We ran LDA on Ge3Si3N8 (Imm2) (-1.5% biaxial strain in the (001) plane) and found that its harmonic mean of the directional hole effective masses is 0.956 mₑ, its energy difference ΔE with respect to the unstrained lattice is 6.751 meV/atom and its average in-plane stress (σ_xx + σ_yy)/2 (tensile > 0) is -8.280 GPa. When Ca2WTeO8 (I-4, #82) is calculated with r²SCAN (remark: doubtful), the harmonic mean of the directional hole effective masses is 2.932 mₑ. We ran PBE+D3(BJ) on SnTiS4 (P-3m1, #164) (remark: doubtful: the gap is so narrow that the bands may be inverted) and found that its harmonic mean of the directional hole effective masses is 0.670 mₑ. When Y2InN3 (P-3m1, #164) is calculated with LDA (remark: doubtful), the harmonic mean of the directional hole effective masses is 0.567 mₑ. We ran SCAN on rock-salt CaSe (Fm-3m) (+1.5% uniaxial strain along [110], other dimensions held) and found that its harmonic mean of the directional hole effective masses is 0.432 mₑ, its energy difference ΔE with respect to the unstrained lattice is 1.963 meV/atom and its uniaxial stress (tension positive) is 1.561 GPa. When Mo2SeS3 (P3m1) (+0.8% biaxial strain in the (0001) plane) is calculated with rev-vdW-DF2, the harmonic mean of the directional hole effective masses is 0.811 mₑ, the energy difference ΔE with respect to the unstrained lattice is 1.689 meV/atom and the average in-plane stress (σ_xx + σ_yy)/2 (tensile > 0) is 2.004 GPa. We ran PBEsol+D3(BJ) on Rb3Au3Sb2 (R-3m, #166) and found that its harmonic mean of the directional hole effective masses is 0.293 mₑ. When PbZn6S7 (R3m, #160) is calculated with GGA-PBE, the harmonic mean of the directional hole effective masses is 0.550 mₑ.